First-principles data

Compound & Case & Functional & Remark & Result \\
\hline
gaseous ReF4 & name: rhenium tetrafluoride & binary-encounter-Bethe (BEB) theory on Hartree-Fock orbitals with an ωB97M-V threshold & not checked against measurements; Hartree-Fock's electronic state may differ from DFT's & k_ion (Maxwellian electrons, k_BT = 2 eV) 3.8e-17 m³/s; k_ion (Maxwellian electrons, k_BT = 3 eV) 4.2e-16 m³/s; k_ion (Maxwellian electrons, k_BT = 5 eV) 4e-15 m³/s; k_ion (Maxwellian electrons, k_BT = 10 eV) 3.1e-14 m³/s \\
a-In–Ga–Zn–O with cation ratio In:Ga:Zn = 3:2:1 & O atom (bonded to 2 Ga and 1 Zn at 1.83 to 2.03 Å), defect-free, quenched sample 2 & r²SCAN & such values missed their lab check; a learned potential made the glass & ¹⁷O quadrupolar coupling constant C_Q 5.22 MHz; EFG asymmetry parameter η 0.18 \\
solution-phase reaction CH3C(O)OOH + SiH(GeH3)3 → CH3COOH + Si(OH)(GeH3)3 (solvent: water) & undissociated molecules at 1 mol/L in pure water, no explicit solvent & ωB97M-V/C-PCM//B3LYP-D4 & checked against only a few measurements & G(products) − G(reactants) at 25 °C -395.9 kJ/mol \\
gaseous ZrF⁺ & triplet, cation of: zirconium monofluoride & B2GP-PLYP-D3(BJ)//ωB97X-D3(BJ) & the singlet is spin-contaminated, so the true gap is probably about twice this & E(singlet) − E(triplet) 0.23 eV \\